Crystal	Symmetry	System	Method	Remark	Result
BiSe4Tl3	I4/mmm	-	PET-MAD-S 1.6 (machine-learned potential)	-	atomic volume 28.5 Å^3/atom
SiP (silicon monophosphide)	R-3m	under biaxial strain of +1% in the (0001) plane	r2SCAN+D3(BJ)	doubtful: two programs disagree under rev-vdW-DF2	unit-cell parameter c 22.50 Å; strain along the (0001) plane normal -0.509 %
AsBr6Li2Na	R-3	-	PET-OMat-S (machine-learned potential)	-	lowest zone-center optical phonon frequency (negative if imaginary) 56.43 cm^-1
CsNaCdO2	C2/m	-	MACE-MPA-0 (machine-learned potential)	-	Hill-averaged shear modulus GH 11.85 GPa; Hill Young's modulus EH 32.11 GPa; Poisson's ratio (Voigt–Reuss–Hill average) 0.355; speed of sound (longitudinal, polycrystalline) 3.311 km s⁻¹; S-wave velocity of the polycrystalline material 1.570 km s⁻¹; elastic-constant Debye temperature TD 191.4 K
F6NiSr	R-3m	under biaxial strain of -1.5% in the (11-20) plane	HSE	-	calculated VBM–CBM gap 3.75 eV
CoIr3S4Sb4	R3	-	GGA-PBEsol	-	average electron effective mass 0.44 m_e
Au2GaO6Sc	P2/m	-	DFT-LDA	-	atomic volume 11.8 Å^3/atom
AlNbO4 (aluminium niobate)	P2/c	-	GGA-PBEsol	-	E_f -2.94 eV/atom
BeHgTe3Zn	Imm2	-	PET-OMat-S (machine-learned potential)	-	atomic volume 29.3 Å^3/atom
In3GaP2Sb2	R3m	-	rev-vdW-DF2	-	DOS within ~0.2 eV of EF 0.048 states/eV per atom
Al2BrIS2	Pmm2	-	HSE06+D3	-	lowest zone-center optical phonon frequency (negative if imaginary) 64.84 cm^-1
Th2N2ClF	R3m	-	r2SCAN+SOC	doubtful: it includes the strain energy of another functional's geometry	energy relative to the composition-weighted average of ThNF and ThNCl in their R-3m forms 18.62 meV/atom
KLiSbTl	R3m	-	AM05	-	Hill-averaged shear modulus GH 8.49 GPa; Hill Young's modulus EH 21.66 GPa; C11 37.34 GPa; C12 12.78 GPa; C13 9.55 GPa
Zn6HgS6Se	R3m	-	HSE	without LO-TO splitting	highest phonon wavenumber at q = 0 (without LO–TO splitting) 339 cm^-1
InGa2BAsP3	Cm	-	MS1	-	atomic volume 19.8 Å^3/atom
MgPdGa	P-6m2	-	WC	-	E_f -0.58 eV/atom
NbPt	Amm2	-	MACE-MPA-0 (machine-learned potential)	-	lowest zone-center optical phonon frequency (negative if imaginary) 76.51 cm^-1
Rh (metallic rhodium)	P6_3/mmc	under biaxial strain of -2% in the (0001) plane	GGA-PBEsol	-	ρλ figure of merit for c-axis transport 3.282 10⁻¹⁶ Ω m²; energy difference ΔE with respect to the unstrained lattice 21.63 meV/atom; average in-plane stress (tensile positive) -13.87 GPa
LiHg2BSe4	I-4	-	HSE	without LO-TO splitting	highest phonon wavenumber at q = 0 (without LO–TO splitting) 583 cm^-1
RbK2H2F	I4/mmm	+1.5% biaxial strain in the (001) plane, other dimensions held	MS1	-	energy difference ΔE with respect to the unstrained lattice 1.098 meV/atom; average in-plane stress (tensile positive) 0.642 GPa
O6SnSrW	P312	-	DFT-LDA	-	average high-frequency dielectric constant 4.172; orientationally averaged refractive index in the long-wavelength limit 2.043; birefringence (ne − no) -0.319
PbSb4SnZn2	I-4	under an applied pressure of 6 GPa	GGA-PBEsol	-	DOS within ~0.2 eV of EF 0.079 states/eV per atom
Cd2MgO6Zn3	P3m1	-	r2SCAN+D3(BJ)-ATM	-	average electron effective mass 0.16 m_e
AsSiSrZn2	I4mm	-	HSE	-	atomic volume 20.5 Å^3/atom